First-principles data

| Formula | Symmetry | Case | Functional | Magnetization M [μ_B/atom] |
|---|---|---|---|---|
| IrAgNiCo | No. 25 | +1% strain applied along the [010] axis | DFT-HSE06 | 1.06 |
| CoSc6O12 | No. 148 | - | DFT-HSE06 | 0.16 |